According to r2SCAN+rVV10, the reaction Si2H6(g) → Si2H5* + H* (dissociative adsorption) at the two atoms of the upper terrace's last dimer (bare Si and bare Si) on otherwise hydrogen-terminated Si(001) 2x1 surface with rebonded SB-type steps (surface cell area 4.73 nm²) (remark: this method missed its lab check on barriers; a bare dimer is flat rather than buckled in some state) has an activation barrier (from the adsorbed state) of 0.12 eV, a transition-state energy (relative to the separated reactants) of -0.24 eV, a reverse barrier of 2.14 eV and an overall barrier (largest rise from any state to a later one) of 0.12 eV.